Computed values

Al3NPAs (space group P3m1)
functional: PET-OMAD-S+D3(BJ) (machine-learned potential)
C44: 36.75 GPa
Poisson's ratio from the Hill-averaged bulk and shear moduli: 0.331
estimated Vickers hardness (empirical correlation): 5.620 GPa
longitudinal wave velocity of the polycrystalline aggregate: 6.734 km/s
shear sound speed (polycrystalline): 3.384 km/s
θD from elastic constants: 438.5 K